MACE-MPA-0 (machine-learned potential) gives TaNbN2 in Ama2 (+1.6% biaxial strain in the (100) plane) a strain energy of 13.74 meV/atom and an average in-plane stress (σ_xx + σ_yy)/2 (tensile > 0) of 12.36 GPa.
MACE-MPA-0 (machine-learned potential) gives Na₅InGe₂ in P2₁/m, no. 11 (uniaxial [100] strain of -0.8%) a strain energy of 0.130 meV/atom and a uniaxial tensile stress (negative in compression) of -0.186 GPa.
PET-OMat-S+D3(BJ) (machine-learned potential) predicts that TiVO₃ in R3c, no. 161 (-1% biaxial strain parallel to (10-10)) has a strain energy of 1.719 meV/atom and an average in-plane stress (σ_xx + σ_yy)/2 (tensile > 0) of -2.580 GPa.
rigid-ion Morse (force field) gives TiSi₃O₈ in R-3m, no. 166 (-2.25% (11-20) biaxial strain, out-of-plane dimension fixed) a strain energy of -8.684 meV/atom and an average in-plane stress (σ_xx + σ_yy)/2 (tensile > 0) of 0.869 GPa.
EAM (force field) gives fcc Cu (uniaxial [111] strain of +2%) a strain energy of 3.022 meV/atom and a uniaxial tensile stress (negative in compression) of 4.202 GPa.
PET-OMat-S (machine-learned potential) gives cobalt blue (CoAl₂O₄) (uniaxial [110] strain of -2.4%) a strain energy of 4.196 meV/atom and a uniaxial tensile stress (negative in compression) of -5.980 GPa.
PET-OMAD-S (machine-learned potential) gives half-Heusler NbCoSb (+2.4% (001) biaxial strain, out-of-plane dimension fixed) a strain energy of 20.55 meV/atom and an average in-plane stress (σ_xx + σ_yy)/2 (tensile > 0) of 7.568 GPa.
PBEsol predicts that Al₄PAs₂Sb in Pmm2, no. 25 (uniaxial [100] strain of +0.8%) has a strain energy of 0.453 meV/atom and a uniaxial tensile stress (negative in compression) of 0.791 GPa.
PBEsol gives In₅As₄Sb in I-4m2, no. 119 (shear strain of +1.5% between the [100] and [001] directions) a strain energy of 0.655 meV/atom and a τ of 0.477 GPa.
GFN1-xTB (tight binding) predicts that GeSi4 in Cm (-1% biaxial strain in the (100) plane) has a strain energy of 2.284 meV/atom and an average in-plane stress (σ_xx + σ_yy)/2 (tensile > 0) of -1.642 GPa.
PET-OMAD-S+D3(BJ) (machine-learned potential) predicts that AlCl₃ in C2/m, no. 12 (uniaxial [010] strain of -0.5%) has a strain energy of 0.128 meV/atom and a uniaxial tensile stress (negative in compression) of -0.376 GPa.
PBEsol predicts that K₃ClI₂ in P-3m1, no. 164 (-2.4% biaxial strain parallel to (11-20)) has a strain energy of 3.563 meV/atom and an average in-plane stress (σ_xx + σ_yy)/2 (tensile > 0) of -0.645 GPa.